Computed values

Task: estimate the transition-state theory with Eckart tunneling on PW6B95-D3(BJ)//ωB97X-D3(BJ) result for the vapor-phase conversion of NbF$_5$ and BCl$_3$ into NbClF$_4$ and BCl$_2$F by exchange of ligands (remark: not checked against measurements; overstated, as the saddle lies below the reactants).
Answer: log10 of the high-pressure-limit rate constant (cm³ molecule⁻¹ s⁻¹) at 100 °C -14.9, log10 of the high-pressure-limit rate constant (cm³ molecule⁻¹ s⁻¹) at 200 °C -14.8, log10 of the high-pressure-limit rate constant (cm³ molecule⁻¹ s⁻¹) at 300 °C -14.7 and log10 of the high-pressure-limit rate constant (cm³ molecule⁻¹ s⁻¹) at 400 °C -14.6

Task: estimate the PBEsol result for perovskite CaTiO$_3$ with 1 Sc and 1 Ta both substituting for Ti per 8 formula units (lowest arrangement found, stress-free, space group P1, pseudocubic axes a ≤ b ≤ c) (remark: not checked against measurements).
Answer: lattice constant a 3.824 Å, b lattice parameter 3.839 Å, unit-cell dimension c 3.849 Å, formula-unit volume 56.49 Å3, mean interoctahedral B–X–B bond angle 152.0 deg and maximum deviation from 90° of the angles between lattice vectors 1.4 deg

Task: estimate the r²SCAN+rVV10 result for a free-standing (211) film of 3 cation layers cut from antipolar orthorhombic (Pbca) HfO2 (indexed on a 10.0 × 5.2 × 5.0 Å cell, bare) (remark: not checked against measurements).
Answer: surface formation energy (mean of both faces) 1.64 J m-2, excess energy over the monoclinic bulk crystal (space group P21/c) 787.0 meV per cation, energy of the parent bulk crystal relative to the bulk monoclinic (P21/c) phase 24.0 meV per cation and vacuum-level difference ΔE$_{vac}$ between the two sides (absolute value) 0.00 eV

Q: What does RPBE//rev-vdW-DF2 give for the reaction Rh(C2H5)F5* → Rh(C2H4)F5* + H* on Rh(111) (remark: this method puts whole depositions too far uphill)?
A: The reaction energy E$_{rxn}$, non-interacting separate adsorbates is -0.18 eV.